First-principles data

wurtzite Al0.75Sc0.25N with Ti on 8.33% of the cation sites and C on 8.33% of the anion sites (stress-free, one quasi-random Al32Sc12Ti4C4N44 cell) was studied in r2SCAN meta-GGA (remark: the same calculation in r2SCAN+rVV10 missed its lab check), where its ε$_{∞}$ perpendicular to c equals 5.35 and its ε$_{∞}$,∥ equals 5.77. Within HSE06 hybrid DFT, $\mathrm{Mo_{i}}$ in elemental silicon (charge +1, spin 1/2, about C3v symmetry, nucleus: Si with 4 Si at 2.36 to 2.37 Å, 5.93 Å from the atom with the most spin, mean of 3 alike) (remark: sensitive to the k-mesh; the isotropic part lacks core polarization) is found to have a ²⁹Si Fermi contact term of -6.35 MHz and a ²⁹Si dipolar hyperfine coupling T (A∥ = a$_{iso}$ + 2T) of -1.03 MHz. SiBrN(CH$_{3}$)$_{2}$* → SiN(CH$_{3}$)$_{2}$* + Br* on the Si-terminated (10-11) surface of hexagonal MoSi$_{2}$ was studied in RPBE//rev-vdW-DF2 (remark: not checked against measurements; the surface itself rearranges), where its ΔE$_{rxn}$ (species adsorbed separately) equals -0.51 eV. Within r2SCAN meta-GGA, an O atom (bonded to 2 In and 2 Zn; 3.17 Å from the defect) at an O vacancy holding two H (charge +2; as one H on metal and a hydroxyl; the missing O was bonded to 3 In and 1 Zn; nearest metals In at 2.1 Å, In at 2.1 Å, In at 2.6 Å, Zn at 2.7 Å and In at 3.6 Å) in amorphous In-Ga-Zn oxide (In:Ga:Zn = 5:1:3) (remark: not checked against measurements; a learned potential made the glass; includes a lasting rearrangement of the glass; without the cell's charged background, about 0.2 eV higher per unit of positive charge; with the core hole its sign may differ) is found to have an initial-state O 1s core-level shift (CLS) from the mean O binding energy in the defect-free film of 0.36 eV and an initial-state O 1s core-level binding energy shift relative to the same atom in the defect-free structure of 0.03 eV. Within HSE06 hybrid DFT, a Si dangling bond with back-bonds to two Si and one O near the interface between SiO$_{2}$ and Si$_{0.75}$Ge$_{0.25}$(001) pseudomorphic to Si (0.7 Å into the Si0.75Ge0.25 from interface 2, total charge 0, reaction: Si• + H2 → Si-H + H) (remark: one path at one site in one model; the released atom ends up bonded, not free; this method missed its lab check) is found to have a forward reaction barrier of 0.47 eV, an activation energy for the reverse reaction, E$_{a}$,r of 0.48 eV and a ΔE = E$_{final}$ − E$_{initial}$ of -0.01 eV. Within one-shot HSE06 on r2SCAN+rVV10 orbitals and geometries, a freestanding (111)-oriented monoclinic ZrO$_{2}$ (P21/c) thin film with a thickness of 3 cation layers (with 4 H2O taken up on each face per 49 Å² cell) (remark: this method missed its lab check; sensitive to the arrangement of H; the k-mesh can miss a band edge) is found to have a depth of the bulk valence band maximum below the average of the two surface vacuum levels of 7.10 eV. atomic Si adsorbed on Co/Si-terminated CoSi(100) precovered with 16.2 Si per nm² (1.17 nm² cell) was studied in rev-vdW-DF2 (remark: the surface itself rearranges; the layer rearranges into a lower form than its reference; the layer is metastable), where its net atoms-in-molecules (AIM) charge of the adsorbate equals 0.20 e, its change in surface work function after adsorption equals 0.15 eV and its harmonic ν$_{max}$ of the adsorbate equals 257 1/cm. Within r2SCAN+rVV10, the ligand transfer Cl* + Hacac → acac* + HCl, which hands acac to a top Cu atom (originally bonded to 3 Cl) on CuCl (110) (1.60 nm² cell) (remark: the whole slab distorted, so it may not be the real surface) is found to have a TS Bader partial charge on the reacting Cl atom of -0.34 e, a TS Bader partial charge on the reacting H atom of 0.31 e and a TS Bader partial charge on the reacting O atom of -1.22 e. Within ωB97M-V//ωB97X-D3(BJ), the gas-phase ion-pair formation e⁻ + Al(iBu)Cl2 → AlCl2⁻ + iBu⁺ (rearranged) + e⁻ (remark: not checked against measurements) is found to have a thermochemical onset at 0 K of 7.44 eV. Within r2SCAN+rVV10, WF$_{6}$ adsorbed at the fluorinated (10-10) face of wurtzite ZnO, 11.9 F per square nanometre (coverage 0.75 per nm², intact) (remark: the surface is metastable, as it has a lower form; at best metastable, as a reacted form is lower in r2SCAN+rVV10; a bond of the surface opens) is found to have a slab deformation energy of 3.15 eV, an E(adsorbate in adsorbed geometry) − E(relaxed free adsorbate) of 3.35 eV, an interaction energy between the deformed adsorbate and the deformed surface of -7.51 eV and a nonlocal dispersion contribution to the adsorption energy of -0.57 eV. CaAuCd (Pnma, No. 62) (r2SCAN structure, axes b < a < c) was studied in r2SCAN with spin–orbit coupling + Boltzmann transport with a constant mean free path (remark: the same calculation in r2SCAN missed its lab check; a component's sign depends on the scattering that is assumed), where its low-field Hall coefficient R$_{0}$ for H ∥ a at T = 295 K equals 3.13 ×10⁻¹⁰ m³/C, its initial slope dρ_H/dB of the ordinary Hall resistivity for B ∥ b at 295 K (negative if electron-like) equals -2.19 ×10⁻¹⁰ m³/C, its 295 K low-field ordinary Hall coefficient (B along c, electrons negative, holes positive) equals 2.75 ×10⁻¹⁰ m³/C and its ordinary Hall coefficient R$_{0}$ in the weak-field limit at 295 K, averaged over directions (negative for electron-like carriers) equals 1.23 ×10⁻¹⁰ m³/C. Bis(ethylcyclopentadienyl)ruthenium adsorbed on a full inhibitor layer of pyridine (bound by pyridine → C5H4N* + ½ H2; 4.5 per nm²) on TiN (100), bare (1.78 nm² cell) was studied in r2SCAN+rVV10 (remark: not checked against measurements), where its adsorption energy for molecular (undissociated) adsorption, negative if favorable equals -0.70 eV. Within DFT (PBEsol), the band of the rock of CH3 bonded to Si (mixed with the antisymmetric Si-C stretch of CH3 bonded to Si; the 2nd highest in wavenumber of 3 such; 2 modes per cell) at the reacting site after the step O-H* + SiMe3(NMe2) → O-SiMe3* + HNMe2 on hydroxylated monoclinic HfO2(001), with 7.6 bridging OH per nm² (1.1 nm² cell) (remark: such values missed their lab check in r2SCAN+rVV10; the product may have lower forms) is found to have an ω$_{harm}$ (intensity-weighted mean) of 733 1/cm. Within RPBE, an isolated C adatom on Mo(110) (remark: not checked against measurements) is found to have an adatom adsorption energy, E$_{ads}$ = E(slab+atom) − E(slab) − E(atom) of -7.511 eV. Within LAK on r2SCAN geometries, an O atom (bonded to 2 In and 2 Ga; 3.61 Å from the defect) at interstitial H (charge +1; as a hydroxyl; nearest metals In at 2.4 Å, In at 2.5 Å, In at 2.6 Å, Ga at 3.1 Å and In at 3.1 Å) in amorphous In-Ga-Zn oxide (In:Ga:Zn = 3:1:1) (remark: such values missed their lab check; a learned potential made the glass) is found to have a ¹⁷O quadrupole coupling constant (C_Q) of 4.12 MHz. Tetraisopropoxohafnium adsorbed on a full inhibitor layer of (dimethylamino)trimethylsilane (bound by SiMe3(NMe2) + H* → SiC3H9* + C2H7N; 2.8 per nm²), less one molecule per cell, on a-SiO$_{2}$ (4.1 OH/nm²) (1.45 nm² cell) was studied in optB88-vdW//r2SCAN+rVV10 (remark: not checked against measurements; crowded by its periodic images; one patch of a glass that a learned potential made; the slab has a lower form), where its adsorption energy for molecular (undissociated) adsorption, negative if favorable equals -1.28 eV.